Simulation summary

SrPtGe$_3$ (I4mm, No. 107), pressure: 5 GPa by r²SCAN (remark: without LO-TO splitting) => highest Γ-point phonon frequency 249 cm^-1
VPt (Pm$\bar{3}$m, No. 221) by LDA+SOC => net magnetization 0.81 μB per atom